DFT results

LiHoF$_4$ (Cmmm) | r2SCAN+rVV10 | mass density 5.33 g/cm^3 [measured: LiHoF4 (scheelite, I41/a): density 5.72 g/cm³]
VIBr (Imma) | r2SCAN+U | mass density 4.71 g/cm^3 | decomposition energy (negative if stable) 13 meV atom⁻¹
LiOH (P4/nmm) | r2SCAN+rVV10 | mass density 1.56 g/cm^3 | decomposition energy (negative if stable) 7 meV atom⁻¹ | cohesive energy (E$_{coh}$) 3.93 eV/atom [measured: density 1425 kg/m³ (solid near melting temperature), cohesive energy 263.68 kcal/mol (single crystal, 0 K)]
RbFeVO$_4$ (I-4) | r2SCAN | mass density 3.35 g/cm^3 | cohesive energy (E$_{coh}$) 5.25 eV/atom
CsPbCl$_3$ (Pnma) | r2SCAN+rVV10 | mass density 4.56 g/cm^3 | decomposition energy (negative if stable) 7 meV atom⁻¹ | cohesive energy (E$_{coh}$) 3.39 eV/atom [measured: density 4.24 g/cm³ (orthorhombic, 298 K)]
Sr$_2$ScO$_3$Cl (P4/nmm) | r2SCAN | mass density 4.29 g/cm^3 | decomposition energy (negative if stable) -27 meV atom⁻¹ | cohesive energy (E$_{coh}$) 5.82 eV/atom
Ni$_2$CoCl$_6$ (P-31m) | PBE | mass density 3.00 g/cm^3 | decomposition energy (negative if stable) 3 meV atom⁻¹ | cohesive energy (E$_{coh}$) 3.22 eV/atom
HfOF$_2$ (P2$_1$/c) | PBE | mass density 7.09 g/cm^3 | decomposition energy (negative if stable) -8 meV atom⁻¹ | cohesive energy (E$_{coh}$) 6.59 eV/atom
LaRhIn (P-62m) | PBE | mass density 8.36 g/cm^3 | decomposition energy (negative if stable) -36 meV atom⁻¹ | cohesive energy (E$_{coh}$) 4.81 eV/atom | D(E$_F$) 0.84 per eV per atom
NaCr$_2$F$_6$ (Pmn2$_1$) | r2SCAN | mass density 3.51 g/cm^3 | decomposition energy (negative if stable) 39 meV atom⁻¹ | cohesive energy (E$_{coh}$) 4.44 eV/atom | D(E$_F$) 0.25 per eV per atom
MoF$_3$ (Pnma) | r2SCAN | mass density 4.51 g/cm^3 | decomposition energy (negative if stable) 14 meV atom⁻¹ | cohesive energy (E$_{coh}$) 4.65 eV/atom [measured: MoF3 (VF3 type, rhombohedral, R-3c): density 4.5 g/cm³ (powder, X-ray)]
KMg4Bi3 (Cmcm) | PBE | mass density 4.85 g/cm^3 | decomposition energy (negative if stable) -19 meV atom⁻¹ | cohesive energy (E$_{coh}$) 2.15 eV/atom
Gd$_2$YAl$_3$WO$_{12}$ (P1) | r2SCAN+U | mass density 6.84 g/cm^3
wurtzite CoO (P6$_3$mc) | r2SCAN+U | mass density 5.21 g/cm^3 | decomposition energy (negative if stable) -89 meV atom⁻¹ [measured: CoO (cubic, Fm-3m): density 6.45 g/cm³ (298 K)]
NiGaO(AsO4) (C2/c) | r2SCAN | mass density 5.18 g/cm^3 | decomposition energy (negative if stable) 34 meV atom⁻¹ | cohesive energy (E$_{coh}$) 4.60 eV/atom
Ca$_4$ZnInS$_4$ (I4/mmm) | r2SCAN+rVV10 | mass density 3.18 g/cm^3 | decomposition energy (negative if stable) 222 meV atom⁻¹ | cohesive energy (E$_{coh}$) 4.32 eV/atom | D(E$_F$) 0.21 per eV per atom
LiBaP (P6$_3$/mmc) | PBE | mass density 3.78 g/cm^3 | decomposition energy (negative if stable) -33 meV atom⁻¹ | cohesive energy (E$_{coh}$) 3.28 eV/atom
A15 Mo3Al (Pm-3n) | r2SCAN | mass density 8.64 g/cm^3 | decomposition energy (negative if stable) -128 meV atom⁻¹ | cohesive energy (E$_{coh}$) 5.38 eV/atom | D(E$_F$) 0.43 per eV per atom [measured: density 8.2 g/cm³]
Sb$_3$O$_6$TeCl (Cm) | r2SCAN+D3 | mass density 4.19 g/cm^3 | decomposition energy (negative if stable) 69 meV atom⁻¹
NaTaWO$_6$ (Imma) | r2SCAN | mass density 5.81 g/cm^3 | decomposition energy (negative if stable) 42 meV atom⁻¹ | cohesive energy (E$_{coh}$) 6.39 eV/atom
NiAc$_2$TcO$_6$ (P2$_1$/c) | r2SCAN+U | mass density 9.02 g/cm^3
NdReB$_2$ (Pnma) | PBE | mass density 10.79 g/cm^3 | decomposition energy (negative if stable) 76 meV atom⁻¹ | D(E$_F$) 0.16 per eV per atom
MoRe4Ni3 (Amm2) | r2SCAN | mass density 15.98 g/cm^3 | decomposition energy (negative if stable) 119 meV atom⁻¹ | cohesive energy (E$_{coh}$) 6.20 eV/atom | D(E$_F$) 0.75 per eV per atom
CsRb$_2$NaW$_2$O$_8$ (P-3m1) | r2SCAN | mass density 5.09 g/cm^3 | decomposition energy (negative if stable) -4 meV atom⁻¹ | cohesive energy (E$_{coh}$) 5.35 eV/atom